Computed values

r²SCAN predicts that a near-interface Ge dangling bond with two Si and one Ge back-bonds at SiO₂ on strain-relaxed Si₀.₅Ge₀.₅(001) (1.4 Å into the Si0.5Ge0.5 from interface 1, total charge +1, reaction: Ge-H + H in a bond of the channel → bare Ge + H2) (remark: one path at one site in one model; the same calculation in HSE06 missed its lab check) has a ΔE of the initial state vs. lone neutral DB, free H₂ and one hole at E_VBM(Si₀.₅Ge₀.₅) of 0.45 eV, an energy of the transition state measured from the separated neutral dangling bond, H₂ gas molecule and hole at the top of the Si₀.₅Ge₀.₅ valence band of 1.21 eV and a product-state energy referenced to the neutral dangling bond alone, gaseous H₂ and a hole at the valence band edge of Si₀.₅Ge₀.₅ of 0.35 eV.